Compound, Symmetry, Method, Result
CsOs(PO4)2, P-3, r²SCAN, oxygen 2p occupation number per atom 5.0; normalized first moment of the occupied O 2p projected density of states about the VBM -3.95 eV
La6CO2N2, "C2/m, no. 12", r²SCAN, oxygen 2p occupation number per atom 4.8; occupied O 2p band center relative to the Fermi level -4.74 eV; nitrogen 2p occupation number per atom 3.9; occupied N 2p band center relative to the Fermi level -2.92 eV